Relaxed structures from a DFT study of a free-standing (100) film of 6 cation layers cut from non-polar orthorhombic (Pbcn) Hf0.5Zr0.5O2; indexed on a 4.9 × 5.7 × 5.2 Å cell, Hf and Zr in alternate planes, at -3% biaxial strain, bare

They can include metastable forms, forms that only their symmetry keeps from distorting, and reference structures, such as a clean host or a free molecule. Many lattices were held, and may come from another functional. Learned potentials proposed many of the starting structures, and made any amorphous part.

A film (6 Hf, 24 O and 6 Zr atoms), relaxed in r2SCAN+rVV10:
36
Lattice="5.0525 0 0 0 5.5236 0 0 0 28.4" pbc="T T F"
O 2.527 5.421 6.995
O 2.037 2.606 7.078
Zr 3.206 1.392 8.1
Hf 1.441 4.236 8.076
O 4.715 4.932 8.862
O 4.831 2.236 9.27
O 2.219 0.254 9.524
O 2.359 3.075 9.466
Zr 3.858 4.003 10.491
Hf 1.195 1.659 10.637
O 2.958 2.145 11.645
O 0.44 3.377 11.588
O 0.359 0.496 12.046
O 2.942 4.894 12.131
Zr 3.732 1.156 13.178
Hf 1.256 4.328 13.192
O 5.011 2.528 14.174
O 2.452 2.953 14.224
O 2.412 0.179 14.492
O 4.977 5.297 14.495
Hf 1.252 1.588 15.522
Zr 3.798 3.898 15.519
O 3.096 2.022 16.463
O 0.576 3.389 16.492
O 0.534 0.601 17.177
O 3.041 4.815 17.192
Zr 3.714 1.085 18.163
Hf 1.192 4.377 18.18
O 4.896 2.702 18.978
O 2.355 2.768 18.97
O 2.463 0.025 19.57
O 5.014 5.455 19.6
Hf 1.231 1.705 20.328
Zr 3.763 3.702 20.431
O 2.809 2.251 21.381
O 0.29 3.111 21.405

A film (6 Hf, 24 O and 6 Zr atoms), relaxed in r2SCAN+rVV10:
36
Lattice="5.0525 0 0 0 5.5236 0 0 0 28.4" pbc="T T F"
O 0.282 0.43 6.998
O 2.8 5.093 7.021
Zr 3.754 1.02 7.971
Hf 1.222 4.547 8.075
O 5.005 2.774 8.803
O 2.454 2.867 8.833
O 4.888 0.021 9.425
O 2.347 0.086 9.432
Hf 1.184 1.696 10.223
Zr 3.706 3.929 10.24
O 3.033 2.135 11.211
O 0.527 3.444 11.226
O 0.568 0.708 11.91
O 3.089 4.865 11.939
Zr 3.79 1.218 12.883
Hf 1.244 4.43 12.882
O 4.972 2.617 13.908
O 2.406 3.022 13.911
O 2.443 0.273 14.176
O 5.003 5.371 14.229
Hf 1.249 1.644 15.21
Zr 3.725 3.999 15.226
O 2.933 2.213 16.27
O 0.346 3.333 16.366
O 0.431 0.692 16.812
O 2.946 4.987 16.753
Hf 1.189 4.501 17.767
Zr 3.857 1.332 17.91
O 2.36 0.396 18.933
O 2.221 3.098 18.874
O 4.833 5.091 19.138
O 4.719 2.263 19.534
Hf 1.44 1.555 20.323
Zr 3.209 4.235 20.3
O 2.04 5.449 21.321
O 2.531 2.737 21.402

A film (6 Hf, 24 O and 6 Zr atoms), relaxed in r2SCAN+rVV10:
36
Lattice="5.0525 0 0 0 5.5236 0 0 0 28.5" pbc="T T F"
O 0.4 0.242 6.98
O 2.923 4.895 6.998
Zr 3.87 0.822 7.958
Hf 1.342 4.359 8.052
O 0.073 2.572 8.817
O 2.572 2.678 8.825
O 4.999 5.332 9.406
O 2.454 5.433 9.399
Hf 1.293 1.495 10.239
Zr 3.823 3.714 10.218
O 3.082 1.987 11.253
O 0.557 3.206 11.293
O 0.64 0.531 11.899
O 3.146 4.723 11.851
Hf 1.423 4.256 12.834
Zr 3.86 0.949 12.891
O 4.874 4.787 13.932
O 2.397 2.86 14.06
O 2.368 0.162 14.153
O 4.819 1.896 14.388
Zr 3.866 3.782 15.296
Hf 1.414 1.465 15.485
O 0.564 3.301 16.198
O 3.066 5.071 16.647
O 2.797 2.422 16.841
O 0.522 0.348 16.982
Hf 1.593 4.094 17.829
Zr 3.972 1.131 17.998
O 0.077 2.786 18.633
O 2.377 0.219 18.932
O 2.283 3.354 19.728
O 4.689 0.575 19.907
Hf 0.786 2.186 20.525
Zr 3.207 4.965 20.72
O 4.67 3.517 21.364
O 2.046 0.824 21.52

A film (6 Hf, 24 O and 6 Zr atoms), relaxed in r2SCAN+rVV10:
36
Lattice="5.0525 0 0 0 5.5236 0 0 0 28.4" pbc="T T F"
O 4.729 2.286 7.001
O 2.172 5.167 7.29
Hf 0.84 3.611 7.916
Zr 3.476 0.956 8.113
O 4.739 4.962 8.838
O 2.352 2.726 8.954
O 4.853 2.329 9.498
O 2.526 0.185 9.887
Zr 3.751 4.003 10.524
Hf 1.338 1.673 10.632
O 0.573 3.623 11.485
O 3.012 2.342 11.617
O 0.484 0.709 12.155
O 3.107 4.959 12.292
Zr 3.771 1.269 13.222
Hf 1.271 4.453 13.196
O 5.032 2.718 14.146
O 2.47 3.045 14.211
O 2.451 0.291 14.543
O 5.015 5.491 14.537
Hf 1.264 1.732 15.517
Zr 3.8 4.048 15.509
O 3.125 2.171 16.456
O 0.6 3.544 16.476
O 0.573 0.76 17.192
O 3.077 4.955 17.199
Zr 3.736 1.231 18.162
Hf 1.213 4.522 18.176
O 2.377 2.911 18.964
O 4.918 2.851 18.971
O 5.034 0.077 19.6
O 2.484 0.168 19.569
Hf 1.251 1.849 20.323
Zr 3.783 3.847 20.427
O 2.829 2.395 21.376
O 0.311 3.254 21.399
